Formula	Symmetry	Case	measured	Functional	Remark	Result
α-quartz GeO2	P3121	-	formation enthalpy = -132.58 kcal/mol (hexagonal, 298 K, fluorine bomb calorimetry)	PBE	-	formation energy per atom -1.57 eV atom⁻¹
TiSiC2	Pmm2, orthorhombic	-	-	PBEsol	doubtful: it includes the strain energy of another functional's geometry	formation energy per atom 0.28 eV atom⁻¹
hexagonal CdTe	P63mc, hexagonal	-	CdTe (F-43m): hole mass = 0.63 m_e, shear modulus = 14.2 GPa, Young's modulus = 38 GPa (polycrystal, 298 K)	PBEsol	-	hole effective mass (harmonic mean over directions) 0.169 m₀; G_VRH 14.10 GPa; Hill-averaged Young's modulus 38.04 GPa; second-order elastic constant C11 61.85 GPa; second-order elastic constant C12 34.70 GPa
ordered GeS0.5Se0.25Te0.25	Pm, monoclinic	+2% (001) biaxial strain	-	GLLB-SC	-	CBM effective mass 0.21 m₀
gray As	R-3m	+2.4% uniaxial strain along [1-100]	-	SevenNet-l3i5+D3(BJ) (machine-learned potential)	-	ΔE vs. the undeformed cell 2.777 meV per atom; uniaxial tensile stress (negative in compression) 1.800 GPa
Cu2Se	Pn-3m, cubic	at 4.5 GPa	Cu2Se (phase not stated) at ambient pressure: hole mass = 0.5 m_e (300 K)	PBE	doubtful	hole effective mass (harmonic mean over directions) 0.680 m₀
ScCoBC	P4mm, tetragonal	-	-	MACE-MPA-0 (machine-learned potential)	-	lowest optical-branch frequency at the BZ center (negative for an imaginary mode) 88.62 1/cm
ordered Ge0.5Si0.5O2	P-421m, tetragonal	+2.4% (001) biaxial strain	-	PBEsol	-	ΔE vs. the undeformed cell 11.74 meV per atom; avg. in-plane stress (+ = tension) 8.918 GPa
Ag2SeBr6	Fm-3m, cubic	-	-	HSEsol	-	computed smallest direct gap 2.140 eV
HfSi2O6	C222	at 2 GPa	-	PW91	-	computed band gap 5.11 eV
Au4InAg	R3, rhombohedral	+1% (0001) biaxial strain	-	SevenNet-l3i5 (machine-learned potential)	-	volume 18.8 A^3/atom
PbSiC2	R3m	-	-	PET-OMat-S (machine-learned potential)	-	formation energy per atom 0.84 eV atom⁻¹